First-principles data

compound, case, method, Einstein frequency along the stiffest axis (all other atoms fixed) [cm-1]
4H-SiC, "complex of phosphorus substituting for carbon and scandium substituting for silicon, 4H polytype, charge 0, C3v symmetry, atom: the defect's P, with 3 Si and 1 Sc as neighbours", PBEsol at r²SCAN's lattice, 444